At the GGA-PBEsol level, the band of the Si-O stretch of O bonded to Hf and Si (mixed with the Hf-O stretch of O bonded to Hf and Si; one mode per cell) at the reacting site before the step Hf-O-H* + AlMe3 → Hf-O-AlMe2* + CH4 (earlier: HfCl4 binds at O-H and loses Cl as HCl, then H2O replaces the grafted group's Cl with OH, releasing HCl (three times)) on α-cristobalite SiO₂(101) surface with 4.9 single silanol groups per nm² (1.6 nm² surface cell) (remark: not checked against measurements) shows an IR band intensity per simulation cell (electric field along the surface normal) of 210 km/mol.

According to PBE0-D3(BJ)//ωB97X-D3(BJ), gaseous CrOCl4 (name: tetrachlorooxochromium) (remark: not checked against measurements) has an IP_vert of 10.58 eV.

According to r²SCAN+rVV10//rev-vdW-DF2, the dissociation of adsorbed (CH₃)₂NNH₂ into adsorbed CH₃N(CH₂)NH₂ and H on C₆H₆-precovered Mo(110) (1.7 C₆H₆ per nm²) (supercell area of 1.75 nm²) (remark: the same calculation in rev-vdW-DF2 missed its lab check on clean surfaces' barriers) has an E_a from the adsorbed reactant of 0.38 eV.

At the rev-vdW-DF2 level, the HfSi(210) surface reaction C₂H₂* → CHC* + H* (Si-terminated slab, cell edges b < c < a) (remark: the barrier may be too low, as DFT didn't follow the whole path) shows a transition-state C–H bond length for the bond being broken of 2.06 Å, a modulus of the imaginary harmonic frequency of the transition structure on a rigid slab of 453 cm-1, a net atomic Bader charges summed over the adsorbate in the transition state of -1.77 e and a zero-point energy correction to the forward activation energy of -0.20 eV.

At the r²SCAN level, a N_Si-Se_Si pair in Si (silicon) (net spin moment: 0 μB for charge +1, 1 μB for charge 0) (remark: depends on the cell's size; such barriers missed their lab check, and real ones can be far lower) shows a classical electron capture barrier at charge +1 from the configuration coordinate diagram of 0.05 eV and a ΔE_b for e⁻ capture (Marcus), initial charge state +1 of 0.04 eV.

According to HSE, the Cl_O defect in corundum (alumina) (net spin moment: 1 μB for charge 0, 0 μB for charge -1) (remark: one charge is never the lowest (negative U)) has an acceptor ionization energy (0/-1) of 7.24 eV and a (0/-1) thermodynamic transition level below the conduction band edge of 0.87 eV.

At the r²SCAN+rVV10 level, a 1T-SnS₂-monolayer-supported Al2 cluster (minimum-energy configuration found, non-reacted with the surface) (remark: this method missed its lab check; rests on an intact structure that is metastable against reacting with the surface) shows a ΔE per atom relative to bulk metal of 1.23 eV and an average energy per atom needed to remove all atoms of the cluster from the surface to vacuum as free atoms of 2.51 eV.

At the r²SCAN on HSE06 geometries level, Co on Ge's site in diamond-cubic Ge in Fd-3m (at the measured lattice, charge 0, spin 1/2, about C3v symmetry, nucleus: Ge with 4 Ge at 2.44 to 2.45 Å, 4.01 Å from the atom with the most spin, mean of 3 alike) (remark: may be spin-contaminated) shows a local spin population from Voronoi analysis of 0.013 electrons.

At the r²SCAN level, a B_Ga-Sc_Ga pair in GaN (gallium nitride) (charge 0, Cs symmetry, atom: the defect's B, with 4 N as neighbours) shows an Einstein frequency along the stiffest axis (all other atoms fixed) of 678 cm-1, an Einstein wavenumber along the intermediate principal axis (all other atoms fixed) of 646 cm-1 and a ν̃_E (softest axis, all other atoms fixed) of 544 cm-1.

At the r²SCAN level, a B_Si-V_Si pair in zinc-blende Si₀.₅Ge₀.₅ (ordered-alloy cell, N↑ − N↓ equivalent to 1 μB with defect charge 0 and 2 μB with defect charge -1) (remark: the spin is unsure; the carrier changes its orbital on the way; from an extrapolated curve; such barriers missed their lab check, and real ones can be far lower) shows a classical electron capture barrier at charge 0 from the configuration coordinate diagram of 0.80 eV and a classical hole-capture energy barrier from the crossing of the configuration-coordinate curves, initial charge -1 of 0.34 eV.

According to r²SCAN+rVV10, tetragonal P4mm PbTiO₃ (001) grown on a SrO-terminated SrRuO₃(001) bottom electrode and capped with an Au(001) top electrode, in short circuit (17 cation layers ending in TiO₂, cubic perovskite SrRuO₃ and fcc Au coherently strained to the film, ideal abrupt interfaces, single-domain, P ↓, layers numbered downward from the top) (remark: not checked against measurements; the top electrode is strained by up to 5.7%) has an out-of-plane polar offset Δz(cation–anion) at cation plane 13 of 0.23 Å, an out-of-plane polar offset Δz(cation–anion) at cation plane 14 of 0.28 Å, an out-of-plane polar offset Δz(cation–anion) at cation plane 15 of 0.22 Å, an out-of-plane polar offset Δz(cation–anion) at cation plane 16 of 0.27 Å and an out-of-plane polar offset Δz(cation–anion) at cation plane 17 of 0.17 Å.

At the r²SCAN+rVV10 level, a single Ru atom adsorbed on the bare (1̄11) surface of monoclinic HfO₂ (remark: this method missed its lab check on metal adatoms; one such structure, met by chance) shows an E_ads relative to the isolated atom, incorporated or surface-restructured configuration of -3.305 eV.

According to r²SCAN+rVV10, Pca2₁ Hf₀.₅Zr₀.₅O₂ with Ca on 3.12% and W on 3.12% of the cation sites (zero stress, one Hf₁₅Zr₁₅CaWO₆₄ SQS supercell, coherent switching, oxygen moving across the cation planes, Pbcm pathway) (remark: not checked against measurements) has a ferroelectric switching barrier of 145.9 meV per formula unit, a ΔE between final and initial polarization states, E_final − E_initial, with dopants kept on their original sites of 1.4 meV per formula unit and a c-axis spontaneous polarization, half the polarization change on switching of 67.8 μC/cm2.

According to rev-vdW-DF2, AlH(CH₃)₂Cl on Al-terminated NiAl(100) (remark: a bond is so stretched that an adsorbate may be little more than its pieces; some starts fell apart, so it may be short-lived) has a net Bader charge of the adsorbate of -1.77 e, a work function change upon adsorption at one adsorbate per 1.0 nm² of 0.06 eV and a highest harmonic wavenumber of the adsorbate of 3031 cm-1.

At the r²SCAN level, a free-standing (111) slab, 0.87 nm thick, of TiSi₂ (titanium disilicide) in Fddd, orthorhombic (a < b < c setting, 14 atomic layers, Si-terminated on both faces with the cut 0.28 Å above the next Si layer, ordered H adlayer of 4.4 atoms/nm² on the top face) (remark: this method missed its lab check on elements' work functions) shows a WF (avg. of top and bottom faces) of 4.82 eV.

According to RPBE, Ti interface diffusion at the Cu(111) ∥ β-Si₃N₄(0001) CSL interface (commensurate 9:1 interface supercell, rotated 0°, Si₃N₄ strained -0.3%/-0.3%) (remark: the same calculation in r2SCAN missed its lab check; an idealized interface; may depend on the cell's width) has an activation energy in the easiest direction minus the bulk value of -0.33 eV and a Q_gb,min − Q_bulk + E_seg of -1.21 eV.

At the r²SCAN on r²SCAN+rVV10 geometries level, the adsorbed product of the step O-H* + SiMe3(NMe2) → O-SiMe3* + HNMe2 on wurtzite ZnO(101̄0) hydroxylated to 3.0 terminal and 3.0 bridging OH plus 3.0 adsorbed H₂O per nm² (θ = 0.75 nm⁻²) (remark: the product may have lower forms) shows an adsorbate-induced vacuum level shift relative to the adsorbate-free surface of 0.09 eV.

At the BEEF-vdW on rev-vdW-DF2 geometries level, an ordered monolayer of the carboxylic acid C13H10O2 (R-COOH → RCOO* + H*, R = biphenyl-4-yl, H* on a surface anion) on pristine (110) surface of rutile SnO₂ (molecular coverage 4.66 nm⁻², 2 per periodic cell) (remark: not checked against measurements; sensitive to the slab's thickness; not every molecule is bonded to the surface; protons moved, so the layer isn't quite the equation's product) shows a ΔE_rxn per molecule (vs uncoated surface + gas, negative if favourable) of -2.09 eV.

At the PBEsol ΔSCF on r²SCAN+rVV10 geometries level, a surface N atom (bonded to 2 H and Al, and to In of the adsorbate; accepting an H bond from N, donating 2 H bonds to N; 0.1 Å above the adsorbate-free surface's top heavy atom) beside intact adsorbed InMe3 on AlN (101̄0) face with all top aluminum sites singly occupied by NH₂ and all top nitrogen sites singly occupied by hydrogen (θ = 1.08 nm⁻²) (remark: its lab check passed, but had no case like this) shows a N 1s core ionization energy (relative to the vacuum level of the surface with no adsorbate, calibrated using one experimental peak) of 402.29 eV and a N 1s chemical shift referenced to the substrate's own N 1s line of 1.35 eV.

According to r²SCAN+rVV10, the etch step CH3F(g) → CH3 (on 1 Zr) + F (on 1 Zr) (CH3F breaking its C-F bond) on clean (100) surface of ZrN (1.36 nm² supercell) (remark: not checked against measurements) has an intrinsic barrier from the adsorbed state of 0.43 eV, a transition state energy with respect to the separated reactants of -0.13 eV and a reverse reaction barrier of 3.42 eV.

At the r²SCAN level, Cl on O's site next to N on O's site in Cu2O in Pn-3m (charge 0, Cs symmetry, further mode above the host's phonon bands: the only one, largest on an O with 4 Cu as neighbours) (remark: the structure may be metastable in r2SCAN) shows a harmonic frequency of 691 cm-1.

At the r²SCAN+rVV10 level, an N atom (in C12H29N3Ta; bonded to 2 C and Ta, and to Ti of the surface) of the adsorbed product of the step Ta(NtBu)(NEt2)3 → Ta(NtBu)(NEt2)2* + NEt2* on bare TiN(100) (coverage 0.86 per nm²) (remark: the product may have lower forms) shows a shortest N–C bond length of 1.48 Å, a longest N–C bond length of 1.49 Å, a N-Ta bond distance of 2.12 Å, a nitrogen–titanium bond distance to the surface of 2.31 Å and a height above the topmost non-hydrogen atom of the adsorbate-free surface of 2.3 Å.

At the LAK on r²SCAN geometries level, an O atom (bonded to 1 In and 3 Zn; 2.00 Å from the defect) at interstitial H (charge +1; as a hydroxyl; nearest metals In at 2.5 Å, Zn at 2.6 Å, In at 2.6 Å, Zn at 2.7 Å and Zn at 2.8 Å) in amorphous In-Ga-Zn-O (In:Ga:Zn = 2:1:3) (remark: such values missed their lab check; a learned potential made the glass) shows a nuclear quadrupole coupling constant C_Q of ¹⁷O of 2.31 MHz.

At the rev-vdW-DF2 level, inward diffusion of C at the Ni/Si-terminated NiSi(010) surface (axes b < a < c, 1.7 C atoms/nm², from its most stable site up to 2.15 Å deep to that 2.15 to 4.3 Å deep) (remark: not checked against measurements; a host atom moved far off its site; the saddle leads to a state with a displaced host atom) shows an overall barrier height excluding zero-point energy of 1.64 eV, a change in the energy barrier on including zero-point energy of -0.01 eV and a rate prefactor ν at 300 °C of 4.6e+12 s⁻¹.

At the RPBE level, a single Co adatom on Ru(0001) with 0.25 ML Pd substituted into the top layer (remark: not checked against measurements; the added element's arrangement is assumed) shows an E_d (hopping, easiest direction) of 0.718 eV.

At the RPBE on r²SCAN geometries level, an added B atom in a-TiSi (relaxed from the largest voids, site-averaged) (remark: the same calculation in r2SCAN missed its lab check; a learned potential made the glass; the glass settled further at some sites; single hops understate the barrier to diffusion) shows a smallest single-jump activation barrier of 0.75 eV and an E_sol at the TS of the minimum-barrier hop (vs. bulk B) of 0.82 eV.

At the harmonic transition-state theory on RPBE//rev-vdW-DF2 level, Si₂Cl₆(a) → SiCl₂SiCl₃(a) + Cl(a) on Si-terminated NbSi₂(101̄2) predosed to a coverage of 13.7 F atoms/nm² (supercell area of 1.53 nm²) (remark: the surface itself rearranges; may include a further rebuilding of the surface; may be too fast, as any rise to the separated fragments isn't counted) shows a log10 of the probability of reaction per impinging gas molecule at 300 °C, provided the layer does not block it of -31.4.

At the PBEsol on r²SCAN geometries level, vacancy-mediated migration of ruthenium in Ni₃Si (trinickel silicide) in Pm3̄m, cubic (Ni sublattice, paired with V_Ni, rich limits at the elemental references or the onset of spontaneous vacancy formation, other compounds not considered) (remark: the same calculation in r2SCAN missed its lab check; an upper bound; diffusion in real samples may be far faster) shows a Q with thermal equilibrium vacancies (Ni-rich limit) of 2.82 eV and a Q with thermal equilibrium vacancies (Si-rich limit) of 2.11 eV.

At the rev-vdW-DF2 level, the reaction SiH₃Cl* → SiH₂Cl* + H* on Si-terminated PtSi(011) (axes b < a < c) precovered with 15.8 Si per nm² (supercell area of 1.58 nm²) (remark: this method missed its lab check on clean surfaces' barriers; the search may have missed a lower arrangement of the layer; the clean surface was searched harder than the layer) shows a difference in gas-referenced transition-state energy between the covered and clean surfaces (covered − clean) of 0.19 eV.

According to r²SCAN-D4//ωB97X-D3(BJ), the gas-phase ion-pair formation e⁻ + Nb(CF3)Cl4 → Nb(CF3)Cl3⁺ (rearranged) + Cl⁻ + e⁻ (remark: not checked against measurements) has a thermodynamic energy threshold E_thr at 0 K of 7.62 eV.

At the PBE0-D3(BJ)//ωB97X-D3(BJ) level, the RuCl₄···N₂H₄ precursor complex on the gas-phase protolysis pathway to Ru(NH₂NH)Cl₃ + HCl (2S+1 = 1) (remark: not checked against measurements; a ground state's spin is unsure) shows a 298 K enthalpy referenced to the isolated reactants of -126.3 kJ/mol.

At the GGA-PBEsol level, the band of the C-H stretch of CH3 bonded to N (mixed with the antisymmetric C-H stretch of CH3 bonded to N; the 2nd highest in wavenumber of 3 such; 5 modes per cell) at the reacting site after the step O-H* + Hf(NMe2)4 → O-Hf(NMe2)3* + HNMe2 on (111) surface of MgO, hydroxylated with 13.1 bridging OH per nm² (0.9 nm² surface cell) (remark: such values missed their lab check in r2SCAN+rVV10; the product may have lower forms) shows an intensity-weighted harmonic frequency ΣI_iω_i/ΣI_i of 2867 cm-1.